Calculated properties

When a surface O atom (bonded to H and Hf, and to Ge of the adsorbate; 0.2 Å above the adsorbate-free surface's top heavy atom) beside intact adsorbed GeCl4 on hydroxylated m-HfO2(-111) with terminal and bridging OH coverages of 2.3 and 2.3 nm⁻² (coverage 0.76 per nm²) is calculated with PBEsol ΔSCF on r²SCAN+rVV10 geometries (remark: its lab check passed, but had no case like this; at best metastable, as a reacted form is lower), the EB(O 1s) (adsorbate-free surface E_vac = 0, calibrated to one experimental line) is 537.27 eV and the O 1s relative binding energy (substrate line set to zero) is 1.92 eV. When an O atom (in C10H10O3Y; bonded to O and C; one of 2 alike) of the adsorbed product of the step O-Y(C5H5)2* + O3 → O-Y(C5H5)(C5H5O3)* (earlier: YCp3 binds at O-H and loses Cp as CpH) on (101) surface of α-cristobalite SiO2 with a single-silanol density of 4.9 nm⁻² (coverage 0.61 per nm²) is calculated with PBEsol ΔSCF on r²SCAN+rVV10 geometries (remark: its lab check passed, but had no case like this; the product may have lower forms; less sure, as electrons probably drifted into a level that the hole pulls down), the EB(O 1s) (adsorbate-free surface E_vac = 0, calibrated to one experimental line) is 538.84 eV and the O 1s relative binding energy (substrate line set to zero) is 0.90 eV. When a surface O atom (bonded to H and 2 Zn; accepting an H bond from O; 0.1 Å above the adsorbate-free surface's top heavy atom; one of 2 alike) beside intact adsorbed HfCp(NMe2)3 on hydroxylated w-ZnO(0001) with a bridging OH coverage of 5.6 nm⁻² (coverage 0.92 per nm²) is calculated with r²SCAN ΔSCF on r²SCAN+rVV10 geometries (remark: its lab check passed, but had no case like this; the slab has an unscreened polarization field; partly dissociated, with a bond stretched by over 18%; the slab's own field lowers the top's lines by roughly 0.2 eV against the substrate's; a bond of the surface opens; less sure, as electrons probably drifted into a level that the hole pulls down), the EB(O 1s) (adsorbate-free surface E_vac = 0, calibrated to one experimental line) is 534.39 eV and the O 1s relative binding energy (substrate line set to zero) is 1.12 eV. We ran PBEsol ΔSCF on r²SCAN+rVV10 geometries on an O atom (in C6H15O3Ti; bonded to C and Ti; one of 2 alike) of the adsorbed product of the step O-H* + Ti(OEt)4 → O-Ti(OEt)3* + EtOH on hydroxylated anatase TiO2(001) slab with 4.7 terminally bound OH per nm² of surface (coverage 0.78 per nm²) (remark: its lab check passed, but had no case like this; the real surface's full reconstruction is left out; the product may have lower forms) and found that its EB(O 1s) (adsorbate-free surface E_vac = 0, calibrated to one experimental line) is 536.87 eV and its O 1s relative binding energy (substrate line set to zero) is 1.19 eV.